Calculated properties

crystal & system & method & remark & IR band intensity per simulation cell (electric field along the surface normal) [km/mol] \\
\hline
(101)-oriented alpha-cristobalite SiO₂ with 4.9 Q3 Si-OH surface sites per nm² & band of the symmetric C-H stretch of CH3 bonded to Si (3 modes per cell) at the reacting site after the step O-H* + SiMe3(NMe2) → O-SiMe3* + HNMe2, 1.6 nm² cell & rev-vdW-DF2 & not checked against measurements; the product may have lower forms & 1.7 \\